Simulation summary

gaseous RhF3 by ωB97M-V//ωB97X-D3(BJ) → ΔE$_{ST}$ (singlet minus triplet) 29.6 kJ mol⁻¹